First-principles data

Na8SeS3 [Pm-3m] by DFT (PBE) => polycrystalline Poisson's ratio ν (Hill average) 0.237, longitudinal sound speed in the polycrystalline material 4.955 km/s, aggregate shear-wave velocity V_S 2.909 km/s, elastic-constant Debye temperature T_D 331.0 K